DFT results

## Pd5Ge2 [C2/c, no. 15]
DFT (r2SCAN) results
colour CIELAB (L*): 78
colour CIELAB (a*): 1
colour CIELAB (b*): 4
colour CIELAB (C*): 4